Calculations on La2HfZrO7 (Cm) with TM yield an excess enthalpy over a mechanical mixture of C2/m La2Zr2O7 and C2/m La2Hf2O7 of -0.032 meV atom⁻¹.